According to harmonic transition-state theory on r²SCAN+rVV10//rev-vdW-DF2, the reaction ZrCp2Cl2* + AlI2* → ZrCp2Cl* + AlClI2* on Al-terminated D023-ZrAl3(110) (remark: the same calculation in rev-vdW-DF2 missed its lab check on barriers) has a lg(k_rev/s⁻¹) at 300 °C, site-normalised, unit coverages of 9.3.
According to RPBE//rev-vdW-DF2, the reaction Cu(P(CH3)3)(acac)* → Cu(P(CH3)3)* + acac* on Al-terminated θ-CuAl2(001) precovered with 10.9 Al per nm² (1.83 nm² cell, acac: acetylacetonate) (remark: this method puts whole depositions too far uphill; the surface itself rearranges; an adsorbed state may be short-lived; it may split as it lands; the layer rearranges into a higher form than its reference, and a lower one may exist) has a reaction energy with each species adsorbed separately of -1.33 eV.
According to HISS, nitrogen substituting for oxygen together with added hydrogen near the amorphous Al2O3/amorphous In3GaZn2O8 interface (2.4 Å into the a-In3GaZn2O8 from interface 1) (remark: one site in one model; a metastable level in HSE06; the passivant doesn't stay bonded at the defect; includes a wider rearrangement of the stack; its depth differs with its charge; the same calculation in HSE06 missed its lab check) has a thermodynamic transition level ε(+4/+3) relative to the valence band maximum of amorphous In3GaZn2O8 of 1.81 eV.
At the TASK level, V_O with 2 added F near the m-HfO2(001)/a-SiO2 interface (1.5 Å from interface 1 in m-HfO2) (remark: one site in one model; one charge is only metastable; the same calculation in HSE06 missed its lab check) shows an ε(-1/-2) − E_VBM (monoclinic HfO2) of 5.77 eV.
According to HSE06 hybrid DFT, an interstitial Li atom (Li_i) in HfZrO4 [P21] (ordered phase of the alloy) (remark: this charge state isn't settled) has a minimum Li–O interatomic distance in charge state -1 of 1.81 Å.
According to PBEsol on r²SCAN geometries, Na on Hf's site in HfB2 [P6/mmm] (rich limits set by the pure elements or spontaneous vacancies, ignoring other compounds) (remark: not checked against measurements; may not be converged with the cell's size) has a Na impurity formation energy in the Hf-rich limit, referenced to bulk Na of 4.31 eV and a Na impurity formation energy in the B-rich limit, referenced to bulk Na of 1.08 eV.
According to ωB97M-V/SMD//B3LYP-D4, neutral Hf–O bond hydrolysis in Hf(OH)3–OHf(OH)3 (HfO2 cluster model) in water (extra explicit H2O: 2, medium: pure water, reaction: hydrolysis) (remark: this method missed its lab check; the change with temperature is unreliable; the metal has fewer neighbors than in many solids, so may react far more easily than its film; the metal may hold too few waters; ωB97M-V's barriers on metals are below measured ones; forms with a further bridge, which can be much lower, were left out) has a free energy of activation ΔG_act (80 °C, max. rise from reactants or any prior minimum) of 53.8 kJ/mol, a log10 of the Eyring rate constant per bond (s⁻¹) in pure water at 80 °C of 4.9, a free energy of activation ΔG_act (160 °C, max. rise from reactants or any prior minimum) of 54.8 kJ/mol and a log10 of the Eyring rate constant per bond (s⁻¹) in pure water at 160 °C of 6.3.
At the r²SCAN-D4/SMD//B3LYP-D4 level, the cleavage of the Ti–O bond by H3PO4 in water for the TiF3-OTi(OH)3 cluster model of TiO2 (3 additional explicit H₂O, etchant at 1 mol L⁻¹, path starting with binding of the new group at the metal center) (remark: this method missed its lab check; the change with temperature is unreliable; the metal has fewer neighbors than in many solids, so may react far more easily than its film; the metal may hold too few waters; ωB97M-V's barriers on metals are below measured ones; forms with a further bridge, which can be much lower, were left out) shows a log10 k (Eyring, per bond, k in s⁻¹, 80 °C, 1 M etchant) of 6.0 and a log10 k (Eyring, per bond, k in s⁻¹, 160 °C, 1 M etchant) of 7.1.
At the r2SCAN meta-GGA level, N on Si's site near the interface of SiO2 on Si(001) (model 2) (8.3 angstroms inside the silicon from interface 1) (remark: one site in one model; shallow levels aren't counted) shows a thermodynamically stable charge state with the Fermi level at the Si valence band maximum of 1 e and a stable charge state at the Si CBM of -1 e.
According to LAK on r²SCAN geometries, an O atom (bonded to 1 In and 3 Zn; 3.33 Å from the defect) at an O vacancy (charge +2; the missing O was bonded to 1 In and 3 Zn; nearest metals Zn at 2.0 Å, Zn at 2.5 Å, In at 2.5 Å, Zn at 2.9 Å and Zn at 3.2 Å) in low-density a-InGaZnO4 (ρ = 4.75 g/cm³) (remark: such values missed their lab check; a learned potential made the glass) has an oxygen-17 quadrupolar coupling C_Q of -1.35 MHz.
At the r2SCAN meta-GGA level, an In atom (bonded to 5 O; to 6 O without the defect; 2.84 Å from the defect) at an O vacancy (charge +2; the missing O was bonded to 3 In; nearest metals In at 2.3 Å, In at 2.4 Å, In at 2.8 Å, In at 3.6 Å and In at 3.6 Å) in amorphous oxide with a metal composition of In:Ga:Zn = 4:1:1 (remark: not checked against measurements; a learned potential made the glass; includes a lasting rearrangement of the glass; without the cell's charged background, about 0.2 eV higher per unit of positive charge; with the core hole its sign may differ) shows an initial-state indium 1s core-electron binding energy minus its mean value in the film without defects of 0.33 eV and an initial-state indium 1s core-electron binding energy minus that of the same atom without the defect of 0.51 eV.
At the r²SCAN+rVV10 with HSE06 band edges level, substitutional Pt on the Ge site (Pt_Ge) in cristobalite-like GeSe2 [I-42d] (remark: spin-orbit coupling matters here, and is left out; less sure for a partly filled d or f shell; a lower state may be missing) shows a (+/0) donor level above the valence band of 0.37 eV, a (+/0) donor level below the conduction band of 2.01 eV, a (0/-) acceptor level above the valence band of 1.05 eV and a (0/-) acceptor level below the conduction band of 1.32 eV.
According to r2SCAN meta-GGA, a Ga atom (bonded to 4 O; 3.86 Å from the defect) at interstitial H (charge -1; as a hydroxyl; nearest metals Ga at 2.5 Å, In at 2.7 Å, In at 2.8 Å, In at 3.2 Å and Ga at 3.2 Å) in amorphous oxide with a metal composition of In:Ga:Zn = 1:4:1 (remark: such values missed their lab check; a learned potential made the glass; metals trap two of the electrons, and in HSE06 such forms are almost never as stable as charge +1) has a C_Q(⁷¹Ga) of 13.8 MHz and a quadrupolar asymmetry parameter η_Q of 0.66.
At the HSE06 on r²SCAN+rVV10 geometries level, m-phase ZrO2 (P21/c) containing magnesium at 3.12% and molybdenum at 3.12% of all cations (σ = 0, single SQS configuration, Zr30MgMoO64) (remark: not checked against measurements) shows a calculated E_g (counting any defect levels) of 3.0 eV.
At the HISS level, substitutional Si on the Al site neighboring a N vacancy defect (Si_Al–v_N) in AlN (net spin moment: 0 μB for charge +2, 1 μB for charge +1) (remark: the pair isn't bound at some charges; such values missed their lab check) shows an E_em for electron capture at q = +2 (vertical, if radiative) of 1.89 eV, a vertical electron photoionization energy of the defect in charge state +1 of 3.88 eV, an E_em for hole capture at q = +1 (vertical, if radiative) of 2.73 eV and a vertical photoionization energy for hole emission from charge state +2 of 4.73 eV.
According to RPBE on r²SCAN geometries, W-site La in amorphous W36Si14N50 (unweighted average over sites) (remark: not checked against measurements; a learned potential made the glass) has a substitutional energy with respect to bulk lanthanum and bulk tungsten of -0.87 eV.
At the PBE0-D3(BJ) on r²SCAN+rVV10 geometries level, the reaction As-As + HF → As-F + H-As of one molecule with one As-As bond in a-As2Se3 (at one typical 2.46 Å bond, attacked As bonded to 2 Se and 1 As, leaving As bonded to 2 Se and 1 As at 88° and 105° to the bond) (remark: barely checked against measurements; a learned potential made the glass; probably about 0.2 eV too low, to judge by coupled cluster on molecules; the highest of 2 saddles) shows an E_TS (vs. free gas + empty glass) of 1.67 eV and an activation energy E_a from the lowest-energy pre-reaction state at the bond of 2.07 eV.
According to transition-state theory on PBEsol with r²SCAN+rVV10's prefactor, a single Au adatom on Mo(211) (remark: the same calculation in r2SCAN+rVV10 missed its lab check on barriers) has a jump rate per path along the easiest diffusion direction at 25 °C of 5.8e+07 s⁻¹, a jump rate per path along the easiest diffusion direction at 100 °C of 4e+08 s⁻¹, a jump rate per path along the easiest diffusion direction at 250 °C of 3.6e+09 s⁻¹ and a jump rate per path along the easiest diffusion direction at 400 °C of 1.2e+10 s⁻¹.
At the r²SCAN+rVV10 level, the reaction Zn-O + NH3 → Zn-NH2 + H-O of one molecule with one Zn-O bond in a-ZnSnO3 (lowest-lying among such bonds considered) (remark: barely checked against measurements; a learned potential made the glass; probably about 0.2 eV too low, to judge by coupled cluster on molecules; the search is unsure in glasses with a metal; the energy may include a settling of the glass; a higher saddle may lie on the way) shows an E_TS (vs. free gas + empty glass) of 0.67 eV.
At the PBEsol on r²SCAN geometries level, Rh diffusion via vacancies in cubic TiN [Fm-3m] (N sublattice, paired with V_N, rich limits at the elemental references or the onset of spontaneous vacancy formation, other compounds not considered) (remark: the same calculation in r2SCAN missed its lab check; diffusion in real samples may be far faster) shows an activation energy of diffusion with equilibrium vacancies, Ti-rich of 3.30 eV and an activation energy of diffusion with equilibrium vacancies, N-rich of 5.84 eV.
According to RPBE//r²SCAN+rVV10, the reaction O-W(NtBu)2(NMe2)* + N2H4 → O-W(NtBu)2(NHNH2)* + HNMe2 (co-reactant's ligand exchange; following O-H* + W(NtBu)2(NMe2)2 → O-W(NtBu)2(NMe2)* + HNMe2; the grafted W is bonded to one O of the surface) on (101) surface of α-cristobalite SiO2 with 4.9 Q³ silanols per nm² (cell area 1.63 nm²) (remark: not checked against measurements) has a pre-reaction adsorption energy (negative = energetically favorable) of -0.16 eV, an overall reaction energy ΔE (isolated reactants → isolated products) of -0.12 eV, a final-state energy with the by-product desorbed, referenced to the isolated reactants (best site found) of -0.29 eV, a reaction energy ΔE from non-interacting reactants to adsorbed products, desorption not included of 0.55 eV and an E_des of the gas-phase product of -0.67 eV.
According to r2SCAN meta-GGA, IrAl (CsCl prototype), Σ5 (310)[001] symmetric tilt GB, Mg on Ir site (solute swapped for an Ir atom 1.3 Å from the plane of the boundary, one per 0.85 nm² of boundary area) (remark: not checked against measurements) has a segregation energy from substitutional solution in the IrAl bulk (negative when the solute is bound) of -1.05 eV.
According to rev-vdW-DF2, WCl6 adsorbed on Si-terminated tetragonal WSi2(112) precovered with 6.4 Cl per nm² (1.24 nm² cell) (remark: the surface itself rearranges; it may split as it lands; a ligand has nearly left the adsorbed molecule; the layer has a lower arrangement that the search missed; may include a further rebuilding of the surface) has a shortest Cl–Si bond length between adsorbate and surface of 2.21 Å and a longest W–Cl bond in the adsorbed species of 2.81 Å.
At the ωB97M-V/C-PCM//B3LYP-D4 level, water attack on the Si-P bond of the SiF3-PH2 cluster (a model of phosphorus-doped silicon) in aqueous media, with cleavage of that bond (associative pathway in pure water, 3 extra explicit H2O) (remark: this method missed its lab check) shows a free energy of activation ΔG_act (25 °C, max. rise from reactants or any prior minimum) of 51.5 kJ/mol and a log10 of the Eyring rate constant per bond (s⁻¹) in pure water at 25 °C of 3.8.
According to ωB97M-V//ωB97X-D3(BJ), the gas-phase protolysis SiCl2(NH2)2 + NH3 → SiCl(NH2)3 + HCl has an Eckart-barrier tunneling enhancement factor at the highest saddle point at 100 °C of 1, an Eckart-barrier tunneling enhancement factor at the highest saddle point at 200 °C of 1, an Eckart-barrier tunneling enhancement factor at the highest saddle point at 300 °C of 1 and an Eckart-barrier tunneling enhancement factor at the highest saddle point at 400 °C of 1.
According to r²SCAN-D4/SMD//B3LYP-D4, HF-induced indium–oxygen bond cleavage in [In(OH)3–OSi(OH)3]⁻ (a molecular model of indium silicate) in aqueous medium (3 additional explicit H₂O, etchant at 1 mol L⁻¹, path starting with binding of the new group at the metal center) (remark: this method missed its lab check; includes the metal's uptake of water; the metal may hold too few waters; forms with a further bridge, which can be much lower, were left out) has a Gibbs free energy change from the separated reactants to the product complex at 25 °C of -37.1 kJ/mol.
According to LAK on r²SCAN geometries, an O atom (bonded to 2 In and 2 Ga; 2.77 Å from the defect) at interstitial H (charge -1; as H on metal; nearest metals Ga at 1.6 Å, Ga at 2.1 Å, In at 2.9 Å, Ga at 3.0 Å and Ga at 3.0 Å) in a-InGaO (In:Ga = 1:5) (remark: such values missed their lab check; a learned potential made the glass; usually not the lowest form at this charge) has an oxygen-17 quadrupolar coupling C_Q of -1.96 MHz.
According to r2SCAN meta-GGA, Ni at the [1-210](20-21) STGB in hcp Ru (tilt axis [1-210], boundary plane (20-21)) (ground-state solute position, one solute per 0.72 nm² of boundary) has a shortest Ni–Ru interatomic distance involving the solute of 2.37 Å, an atoms-in-molecules (AIM) charge of the Ni solute atom of -0.03 e, a local magnetic moment of the Ni solute from Hirshfeld analysis of 0.00 Bohr magnetons and a Ni solute Voronoi volume of 13.4 Å3.
At the DD-r²SCAN level, Se on Si's site next to Sn on Si's site in diamond cubic Si [Fd-3m] (net spin 1 μB at charge +1 and 0 μB at charge 0) (remark: such values missed their lab check) shows a relaxation energy in charge state +1, from the equilibrium geometry of charge state 0 of 0.02 eV, a Huang–Rhys factor S for relaxation in charge state +1 from the geometry of charge state 0 of 0.55, an effective mode energy in charge state +1, one-dimensional +1/0 configuration coordinate of 33 meV, a relaxation energy in charge state 0, from the equilibrium geometry of charge state +1 of 0.02 eV, a Huang–Rhys factor S for relaxation in charge state 0 from the geometry of charge state +1 of 0.53 and an effective mode energy in charge state 0, one-dimensional +1/0 configuration coordinate of 32 meV.
At the r²SCAN ΔSCF on r²SCAN+rVV10 geometries level, a surface Cu atom (bonded to 8 Cu, and to C of the adsorbate; 0.1 Å above the adsorbate-free surface's top heavy atom; one of 3 alike) beside intact adsorbed Ru(EtCp)2 on bare Cu(100) surface (areal coverage of 0.99 per square nanometer) (remark: its lab check passed, but had no case like this; partly dissociated, with a bond stretched by over 18%) shows a Cu 2p3/2 binding energy (referenced to the Fermi level, calibrated to one measured line) of 932.66 eV, a Cu 2p3/2 core-level shift with respect to the substrate line of -0.14 eV, a Cu 2p3/2 initial-state shift vs. the substrate line of -0.34 eV and a final-state contribution to the Cu 2p3/2 core-level shift relative to the substrate peak of 0.20 eV.
At the r²SCAN ΔSCF level, an O atom (neighbours Zn at 1.87 Å (which has 4 O), Zn at 1.90 Å (4 O), Zn at 1.93 Å (4 O); 2.41 Å from the defect) at an O vacancy holding one H (charge +1; as H on metal; the missing O was bonded to 1 Ga and 3 Zn; nearest metals Zn at 1.7 Å, Zn at 2.1 Å, Ga at 2.7 Å, Zn at 2.7 Å and Ga at 3.5 Å) in amorphous oxide with a metal composition of In:Ga:Zn = 1:3:6 (remark: not checked against measurements; a learned potential made the glass; without the cell's charged background, about 0.2 eV higher per unit of positive charge) shows an O 1s binding energy relative to the average for oxygen in the defect-free film of -0.23 eV.
According to DD-r²SCAN, substitutional Sc on the Si site neighboring antisite Si on the C sublattice (Sc_Si–Si_C) in 4H-SiC [P63mc] (energetically preferred configuration in each charge state) (remark: not checked against measurements) has a minimum principal component of the elastic dipole tensor, charge state +3, Fermi level at the valence band maximum (positive for expansion) of 3.7 eV, a middle eigenvalue of the elastic dipole tensor, charge state +3, E_F at the valence band maximum (positive for lattice expansion) of 18.9 eV and a largest principal value of the elastic dipole tensor in charge state +3 with the Fermi level at the VBM (positive for lattice expansion) of 25.0 eV.